Computed values

Within LDA on r2SCAN+rVV10 geometries, a free-standing (011) film of 8 cation layers cut from polar orthorhombic (Pca21) ZrO2 (polar axis c, with 1 × (3 O replaced by 2 N) on each face per 38 Å² cell) (remark: not checked against measurements; includes the effect of the field from its faces' net charge; it may have no barrier to the lower form; only metastable) is found to have a slab excess energy over the bulk crystal and isolated NH$_3$ and H$_2$O at 0 K, divided by the combined area of both faces of 3.611 J/m² and an energy above the monoclinic bulk (space group P21/c), with NH$_3$ and H$_2$O referenced to the free molecules at 0 K of 1105.9 meV per cation.